Calculated properties

formula, symmetry, system, functional, remark, calculated gap between filled and empty levels [eV]
GaAlSb2, Pca21, "Si substituting for Ga, 1 in 8", r2SCAN meta-GGA, -, 0.000
HfTiS₂Se₂, -, ultrathin sheet, GGA-PBEsol, -, 0.000
Hf₂Pt₂InBi, #122, "neutral antisite bismuth on the platinum sublattice (BiPt), 24-atom supercell", GGA-PBEsol, -, 0.000
In₃P₂As, #115, "substitutional iron impurity at the indium site (FeIn) (site 2 of 3), 1-in-24 replacement", GGA-PBEsol, "doubtful: the moment doesn't fit the electron count, so bands are partly filled on this k-mesh", 0.000